Simulation summary

intermetallic MgYIr₄ in F4̄3m, Ir_Mg (q = 0) center, 24-atom supercell by DFT-r2SCAN -> density of electronic states g(E) within roughly 0.4 eV on either side of the Fermi level 0.835 states/eV per atom
intermetallic MnAl in Pm3̄m, W_Al center, with 25% tungsten by OFR2 -> density of electronic states g(E) within roughly 0.4 eV on either side of the Fermi level 0.680 states/eV per atom, spin polarisation in the vicinity of the Fermi level -87.60 %, total spin moment m_s of the cell 5 μB, largest on-site spin moment 1.374 μB